Calculated properties

When Fe4CdB4Pb (space group Cmmm) is calculated with DFT-PBEsol (remark: doubtful: it includes the strain energy of another functional's geometry), the energy of formation is 0.0 eV/atom. We ran rSCAN on CoAl (space group R-3m, #166) and found that its density of states within about 0.2 eV of the Fermi level is 0.782 states/eV per atom, its mean Fermi velocity is 3.274 10⁵ m/s, its spin polarisation near the Fermi level is -63.77 % and its largest spin moment on one atom is 1.109 μB.